First-principles data

formula, symmetry, theory, result
TiNb2Al2, P4/mbm, r2SCAN, EFG tensor eigenvalue V_zz for Ti 1.52 ×10²¹ V/m²; η_Q(Ti) 0.00; Ti quadrupolar coupling magnitude 9.10 MHz; frequency of the uppermost Ti NQR line 1.95 MHz; EFG tensor eigenvalue V_zz for Nb -4.24 ×10²¹ V/m²; η_Q(Nb) 0.66
Sr2MgIn3Sn4, P-4m2, r2SCAN, EFG tensor eigenvalue V_zz for Sr -0.38 ×10²¹ V/m²; η_Q(Sr) 0.39; Sr quadrupolar coupling magnitude 2.80 MHz; frequency of the uppermost Sr NQR line 0.461 MHz; EFG tensor eigenvalue V_zz for Mg -0.17 ×10²¹ V/m²; η_Q(Mg) 0.00
CuPt₈Ca₃, "R3m, rhombohedral", r2SCAN, EFG tensor eigenvalue V_zz for Cu -1.09 ×10²¹ V/m²; η_Q(Cu) 0.00; Cu quadrupolar coupling magnitude 5.82 MHz; frequency of the uppermost Cu NQR line 2.91 MHz
Y₂CaTe₄, "P2/m, monoclinic", r2SCAN+rVV10, EFG tensor eigenvalue V_zz for Ca -1.03 ×10²¹ V/m²; η_Q(Ca) 0.13; Ca quadrupolar coupling magnitude 1.02 MHz; frequency of the uppermost Ca NQR line 0.217 MHz
Zn₅Ag₄, "I4/mmm, tetragonal", r2SCAN, EFG tensor eigenvalue V_zz for Ag 1.07 ×10²¹ V/m²; η_Q(Ag) 0.96
Ga₂MnTeS₃, "P1, triclinic", r2SCAN, EFG tensor eigenvalue V_zz for Mn 2.73 ×10²¹ V/m²; η_Q(Mn) 0.98; Mn quadrupolar coupling magnitude 21.8 MHz; frequency of the uppermost Mn NQR line 5.78 MHz; EFG tensor eigenvalue V_zz for Te -33.4 ×10²¹ V/m²; η_Q(Te) 0.67
In₈AuMg₂, "P4/mmm, tetragonal", r2SCAN, EFG tensor eigenvalue V_zz for Mg 0.33 ×10²¹ V/m²; η_Q(Mg) 0.00; Mg quadrupolar coupling magnitude 1.61 MHz; frequency of the uppermost Mg NQR line 0.482 MHz
WCrN₂, "Amm2, orthorhombic", r2SCAN, EFG tensor eigenvalue V_zz for N -0.56 ×10²¹ V/m²; η_Q(N) 0.31; N quadrupolar coupling magnitude 0.279 MHz; frequency of the uppermost N NQR line 0.230 MHz
MgFr₂Te₂, "Ibam, orthorhombic", r2SCAN+rVV10, EFG tensor eigenvalue V_zz for Te -9.30 ×10²¹ V/m²; η_Q(Te) 0.03
GaInTe₃, "Cc, monoclinic", r2SCAN+rVV10, EFG tensor eigenvalue V_zz for In -7.51 ×10²¹ V/m²; η_Q(In) 0.32; In quadrupolar coupling magnitude 140 MHz; frequency of the uppermost In NQR line 23.2 MHz; EFG tensor eigenvalue V_zz for Ga -3.98 ×10²¹ V/m²; η_Q(Ga) 0.34
Ga₅In₂Ag, "P2₁/m, monoclinic", r2SCAN, EFG tensor eigenvalue V_zz for Ag 6.82 ×10²¹ V/m²; η_Q(Ag) 0.72
KPrGeSe4, P21, r2SCAN+rVV10, EFG tensor eigenvalue V_zz for K 0.83 ×10²¹ V/m²; η_Q(K) 0.32; K quadrupolar coupling magnitude 1.21 MHz; frequency of the uppermost K NQR line 0.617 MHz; EFG tensor eigenvalue V_zz for Ge -2.27 ×10²¹ V/m²; η_Q(Ge) 0.66
Ba2Ga, Pnma, r2SCAN, EFG tensor eigenvalue V_zz for Ga 4.87 ×10²¹ V/m²; η_Q(Ga) 0.39; Ga quadrupolar coupling magnitude 20.2 MHz; frequency of the uppermost Ga NQR line 10.3 MHz
BaNO₃Cl, "Pnma, orthorhombic", r2SCAN, EFG tensor eigenvalue V_zz for Ba 4.27 ×10²¹ V/m²; η_Q(Ba) 0.68; Ba quadrupolar coupling magnitude 24.4 MHz; frequency of the uppermost Ba NQR line 13.1 MHz; EFG tensor eigenvalue V_zz for N -0.39 ×10²¹ V/m²; η_Q(N) 0.33
BaAgCs₂Br₅, "Cmc2₁, orthorhombic", r2SCAN+rVV10, EFG tensor eigenvalue V_zz for Ag 6.39 ×10²¹ V/m²; η_Q(Ag) 0.35; EFG tensor eigenvalue V_zz for Ba 5.03 ×10²¹ V/m²; η_Q(Ba) 0.55; Ba quadrupolar coupling magnitude 28.7 MHz; frequency of the uppermost Ba NQR line 15.1 MHz
Rh₂LaSrO₆, "Pmn2₁, orthorhombic", r2SCAN, EFG tensor eigenvalue V_zz for Sr -4.72 ×10²¹ V/m²; η_Q(Sr) 0.67; Sr quadrupolar coupling magnitude 34.8 MHz; frequency of the uppermost Sr NQR line 5.59 MHz; EFG tensor eigenvalue V_zz for La -10.8 ×10²¹ V/m²; η_Q(La) 0.57
Au9ZnIn2, P-1, r2SCAN, EFG tensor eigenvalue V_zz for Zn 9.96 ×10²¹ V/m²; η_Q(Zn) 0.17; Zn quadrupolar coupling magnitude 29.4 MHz; frequency of the uppermost Zn NQR line 8.76 MHz; EFG tensor eigenvalue V_zz for In 10.9 ×10²¹ V/m²; η_Q(In) 0.23
Zr2CrIr2CuAl2, P-4m2, r2SCAN, EFG tensor eigenvalue V_zz for Zr -1.96 ×10²¹ V/m²; η_Q(Zr) 0.24; Zr quadrupolar coupling magnitude 8.34 MHz; frequency of the uppermost Zr NQR line 2.47 MHz; EFG tensor eigenvalue V_zz for Cr -0.69 ×10²¹ V/m²; η_Q(Cr) 0.00
CsCu2AtCl2, P21/m, r2SCAN+rVV10, EFG tensor eigenvalue V_zz for Cs 2.39 ×10²¹ V/m²; η_Q(Cs) 0.52; Cs quadrupolar coupling magnitude 0.199 MHz; frequency of the uppermost Cs NQR line 0.041 MHz; EFG tensor eigenvalue V_zz for Cu 2.88 ×10²¹ V/m²; η_Q(Cu) 0.50
AlGaMg₄, "Amm2, orthorhombic", r2SCAN, EFG tensor eigenvalue V_zz for Ga 2.09 ×10²¹ V/m²; η_Q(Ga) 0.85; Ga quadrupolar coupling magnitude 8.64 MHz; frequency of the uppermost Ga NQR line 4.81 MHz; EFG tensor eigenvalue V_zz for Al -0.76 ×10²¹ V/m²; η_Q(Al) 0.89
RuCa₂N₂, "C2/m, monoclinic", r2SCAN, EFG tensor eigenvalue V_zz for Ru -14.9 ×10²¹ V/m²; η_Q(Ru) 0.36; Ru quadrupolar coupling magnitude 166 MHz; frequency of the uppermost Ru NQR line 48.6 MHz
Mg8Rh, I4/mmm, r2SCAN, EFG tensor eigenvalue V_zz for Rh -0.81 ×10²¹ V/m²; η_Q(Rh) 0.00
Hf3Ni20B6, Fm-3m, r2SCAN, EFG tensor eigenvalue V_zz for B 0.19 ×10²¹ V/m²; η_Q(B) 0.00; B quadrupolar coupling magnitude 0.190 MHz; frequency of the uppermost B NQR line 0.095 MHz
MoGd₂Ra₃O₉, "P3̄m1, trigonal", r2SCAN, EFG tensor eigenvalue V_zz for Gd -0.47 ×10²¹ V/m²; η_Q(Gd) 0.00; Gd quadrupolar coupling magnitude 14.3 MHz; frequency of the uppermost Gd NQR line 7.16 MHz; EFG tensor eigenvalue V_zz for Mo 1.24 ×10²¹ V/m²; η_Q(Mo) 0.00